Compound & Space group & Case & Method & Remark & γ_surf [J m⁻²] \\
\hline
lanarkite-type MoPb₂O₅ & - & (110) face & r²SCAN & - & 0.31 \\
OsV₆Si & Pm3̄ & (211) face & r²SCAN & - & 3.05 \\
ReLa₁₆O₁₆Se₃S₈ & Cm & (201̄) face & r²SCAN & may be polar & 0.74 \\
Zn2SiSe4 & I-42m & (101) surface & r²SCAN & - & 0.31 \\
Pt₁₇Co₁₂ & I4̄3m & (100) face & r²SCAN & - & 1.87 \\
Co₂Fe₂Ge & R3̄m & (011̄8) face & r²SCAN & - & 2.19 \\
ZrHf₃O₈ & I4̄2m & (102) face & r²SCAN & - & 1.84 \\
perovskite YTiO3 & Pnma & (201) surface & r²SCAN & may be polar & 1.53 \\
Pd₄Sr₃As₄ & Pmmm & (110) face & r²SCAN & - & 0.87 \\
Mg4Ga8TiSn3N16 & I-4m2 & (100) surface & r²SCAN & - & 1.86 \\
Pd₄La₃Ge₄ & Immm & (107) face & r²SCAN & - & 1.03 \\
ZnTi₂Ge₃ & Amm2 & (113) face & r²SCAN & - & 1.30 \\
Co₇Si₁₆As & Fm3̄m & (111) face, NSP calculation & r²SCAN & - & 1.29 \\
WSn₇Pb₈Te₁₆ & Cm & (111̄) face & r²SCAN+rVV10 & - & 0.42 \\
TiHf₇O₁₆ & P1 & (010) face & r²SCAN+rVV10 & may be polar & 1.71 \\
W₅Nb₃ & R3̄m & (022̄1) face & r²SCAN & - & 3.35 \\